{"compound": "gaseous ZnCl(OSiH3)", "system": "name: chloro(siloxo)zinc", "method": "ωB97M-V without VV10//ωB97X-D3(BJ)", "remark": "not checked against measurements", "electronic contribution to the mean static polarizability [Å^3]": 9.78}
{"compound": "gaseous hmds", "system": "name: bis(trimethylsilyl)aminyl radical", "method": "ωB97M-V without VV10//ωB97X-D3(BJ)", "remark": "not checked against measurements", "electronic contribution to the mean static polarizability [Å^3]": 19.9}
{"compound": "gaseous Hf(MeCp)Me(OMe)", "system": "name: methoxo(methyl)(methylcyclopentadienyl)hafnium", "method": "ωB97M-V without VV10//ωB97X-D3(BJ)", "remark": "not checked against measurements", "electronic contribution to the mean static polarizability [Å^3]": 21.2}
{"compound": "gaseous RhCl3", "system": "name: rhodium trichloride", "method": "ωB97M-V without VV10//ωB97X-D3(BJ)", "remark": "not checked against measurements; a ground state's spin is unsure", "electronic contribution to the mean static polarizability [Å^3]": 12.4}
{"compound": "gaseous HfH2Cl2", "system": "name: dichlorodihydridohafnium", "method": "ωB97M-V without VV10//ωB97X-D3(BJ)", "remark": "not checked against measurements", "electronic contribution to the mean static polarizability [Å^3]": 10.5}
{"compound": "gaseous Mg(NH2)(NEt2)", "system": "name: amido(diethylamido)magnesium", "method": "ωB97M-V without VV10//ωB97X-D3(BJ)", "remark": "not checked against measurements", "electronic contribution to the mean static polarizability [Å^3]": 14.2}
{"compound": "gaseous Sn(SH)2", "system": "name: bis(sulfanyl)tin", "method": "ωB97M-V without VV10//ωB97X-D3(BJ)", "remark": "not checked against measurements", "electronic contribution to the mean static polarizability [Å^3]": 13.4}
{"compound": "gaseous Ta(NtBu)(OH)2", "system": "name: (tert-butylimido)dihydroxotantalum", "method": "ωB97M-V without VV10//ωB97X-D3(BJ)", "remark": "not checked against measurements", "electronic contribution to the mean static polarizability [Å^3]": 16.9}
{"compound": "gaseous GaCl2(NMe2)", "system": "name: dichloro(dimethylamido)gallium", "method": "ωB97M-V without VV10//ωB97X-D3(BJ)", "remark": "not checked against measurements", "electronic contribution to the mean static polarizability [Å^3]": 13.3}
{"compound": "gaseous GaMe(OEt)", "system": "name: ethoxo(methyl)gallium", "method": "ωB97M-V without VV10//ωB97X-D3(BJ)", "remark": "not checked against measurements", "electronic contribution to the mean static polarizability [Å^3]": 12.1}
{"compound": "gaseous GeCl3(OiPr)", "system": "name: trichloro(isopropoxy)germane", "method": "ωB97M-V without VV10//ωB97X-D3(BJ)", "remark": "not checked against measurements", "electronic contribution to the mean static polarizability [Å^3]": 16.6}
{"compound": "gaseous GeH2(CF3)", "system": "name: dihydrido(trifluoromethyl)germanium", "method": "ωB97M-V without VV10//ωB97X-D3(BJ)", "remark": "not checked against measurements", "electronic contribution to the mean static polarizability [Å^3]": 7.40}
{"compound": "gaseous IrBr", "system": "name: iridium monobromide", "method": "ωB97M-V without VV10//ωB97X-D3(BJ)", "remark": "not checked against measurements", "electronic contribution to the mean static polarizability [Å^3]": 9.34}
{"compound": "gaseous ZrF", "system": "name: zirconium monofluoride", "method": "ωB97M-V without VV10//ωB97X-D3(BJ)", "remark": "not checked against measurements; a ground state's spin is unsure", "electronic contribution to the mean static polarizability [Å^3]": 15.3}
{"compound": "gaseous AlMeCl", "system": "name: chloro(methyl)aluminium", "method": "ωB97M-V without VV10//ωB97X-D3(BJ)", "remark": "not checked against measurements", "electronic contribution to the mean static polarizability [Å^3]": 9.68}
{"compound": "gaseous TaI5", "system": "name: tantalum pentaiodide", "method": "ωB97M-V without VV10//ωB97X-D3(BJ)", "remark": "not checked against measurements", "electronic contribution to the mean static polarizability [Å^3]": 34.1}
{"compound": "gaseous Sn(SiCl3)Cl3", "system": "name: trichloro(trichlorosilyl)tin", "method": "ωB97M-V without VV10//ωB97X-D3(BJ)", "remark": "not checked against measurements", "electronic contribution to the mean static polarizability [Å^3]": 21.9}
{"compound": "gaseous MoI", "system": "name: molybdenum monoiodide", "method": "ωB97M-V without VV10//ωB97X-D3(BJ)", "remark": "not checked against measurements", "electronic contribution to the mean static polarizability [Å^3]": 13.1}
{"compound": "gaseous AsH2(OtBu)", "system": "name: (tert-butoxy)arsine", "method": "ωB97M-V without VV10//ωB97X-D3(BJ)", "remark": "not checked against measurements", "electronic contribution to the mean static polarizability [Å^3]": 12.9}
{"compound": "gaseous SiF3(OH)", "system": "name: trifluoro(hydroxy)silane", "method": "ωB97M-V without VV10//ωB97X-D3(BJ)", "remark": "not checked against measurements", "electronic contribution to the mean static polarizability [Å^3]": 4.00}
{"compound": "gaseous TaCl4(acac)", "system": "name: (acetylacetonato)tetrachlorotantalum", "method": "ωB97M-V without VV10//ωB97X-D3(BJ)", "remark": "not checked against measurements", "electronic contribution to the mean static polarizability [Å^3]": 25.8}
{"compound": "gaseous BMe(OMe)2", "system": "name: dimethoxy(methyl)borane", "method": "ωB97M-V without VV10//ωB97X-D3(BJ)", "remark": "not checked against measurements", "electronic contribution to the mean static polarizability [Å^3]": 9.14}
{"compound": "gaseous GaCl3(NCMe)", "system": "name: (acetonitrile)trichlorogallium", "method": "ωB97M-V without VV10//ωB97X-D3(BJ)", "remark": "not checked against measurements", "electronic contribution to the mean static polarizability [Å^3]": 14.8}
{"compound": "gaseous SiH(OEt)2", "system": "name: diethoxohydridosilicon", "method": "ωB97M-V without VV10//ωB97X-D3(BJ)", "remark": "not checked against measurements", "electronic contribution to the mean static polarizability [Å^3]": 13.6}
{"compound": "gaseous Ru(CO)3(PMe3)", "system": "name: tricarbonyl(trimethylphosphine)ruthenium", "method": "ωB97M-V without VV10//ωB97X-D3(BJ)", "remark": "not checked against measurements", "electronic contribution to the mean static polarizability [Å^3]": 22.5}
{"compound": "gaseous AlH2(SMe)", "system": "name: dihydrido(methanethiolato)aluminium", "method": "ωB97M-V without VV10//ωB97X-D3(BJ)", "remark": "not checked against measurements", "electronic contribution to the mean static polarizability [Å^3]": 9.64}
{"compound": "gaseous TeMe(SH)", "system": "name: methyl(sulfanyl)tellurium", "method": "ωB97M-V without VV10//ωB97X-D3(BJ)", "remark": "not checked against measurements", "electronic contribution to the mean static polarizability [Å^3]": 11.5}
{"compound": "gaseous CuHCl", "system": "name: chlorohydridocopper", "method": "ωB97M-V without VV10//ωB97X-D3(BJ)", "remark": "not checked against measurements", "electronic contribution to the mean static polarizability [Å^3]": 6.58}
{"compound": "gaseous BH2(tBu)", "system": "name: (tert-butyl)borane", "method": "ωB97M-V without VV10//ωB97X-D3(BJ)", "remark": "not checked against measurements", "electronic contribution to the mean static polarizability [Å^3]": 9.92}
{"compound": "gaseous Fe(CO)5", "system": "name: pentacarbonyliron", "method": "ωB97M-V without VV10//ωB97X-D3(BJ)", "remark": "not checked against measurements", "electronic contribution to the mean static polarizability [Å^3]": 15.2}
{"compound": "gaseous BMe3(PH3)", "system": "name: trimethyl(phosphine)boron", "method": "ωB97M-V without VV10//ωB97X-D3(BJ)", "remark": "not checked against measurements", "electronic contribution to the mean static polarizability [Å^3]": 12.7}
{"compound": "gaseous GaBr3(C2H4)", "system": "name: tribromo(ethylene)gallium", "method": "ωB97M-V without VV10//ωB97X-D3(BJ)", "remark": "not checked against measurements", "electronic contribution to the mean static polarizability [Å^3]": 17.8}